Computed values

## monoclinic YSbS3 (No. 11)
r2SCAN + SOC results
remark: The undoped crystal's own electrons and holes change the coefficient by 10 μV/K or more up to 10¹⁸ per cm³ at 900 K, and the second set's often at heavier doping and lower temperature too. Those values hang on the gap, and on giving electrons and holes the same relaxation time. r2SCAN usually makes a gap too narrow. HSE06 gives these bands a gap of 1.36 eV
undoped Seebeck coefficient α at 600 K (scattering rate ∝ DOS): 302 μV K⁻¹
undoped Seebeck coefficient α at 900 K (scattering rate ∝ DOS): 26 μV K⁻¹

## Ba2SiSe3S (P21/m), holes
HSE06 + SOC results
Seebeck coefficient at 900 K and a carrier concentration of 1e+18 cm⁻³: 688 μV K⁻¹
Seebeck coefficient at 900 K and a carrier concentration of 1e+19 cm⁻³: 490 μV K⁻¹
Seebeck coefficient at 900 K and a carrier concentration of 1e+20 cm⁻³: 293 μV K⁻¹
Seebeck coefficient at 900 K and a carrier concentration of 1e+21 cm⁻³: 105 μV K⁻¹

## Li2Fe3SnO8 (Cc)
r2SCAN+U results
per-axis rms displacement of Li atoms from equilibrium at 0 K: 0.080 Å
per-axis rms displacement of Fe atoms from equilibrium at 0 K: 0.039 Å
per-axis rms displacement of Sn atoms from equilibrium at 0 K: 0.031 Å
per-axis rms displacement of O atoms from equilibrium at 0 K: 0.054 Å

## Zn2Al3CrO8 (R-3m)
r2SCAN+U results
constant-volume specific heat capacity at 298 K: 0.611 J g⁻¹ K⁻¹